[RPA+ on r²SCAN's orbitals] SiO2, Li migration by the interstitial mechanism, α-quartz, charge +1 (remark: this method missed its lab check): migration barrier (along [0 0 1]) = 0.15 eV
[HSE06 on a learned potential's paths] RbLiMo3O10 (space group Pnma, No. 62), Li vacancy (Vac_Li) diffusion, ion charge: 1, path: the easiest: migration barrier = 1.22 eV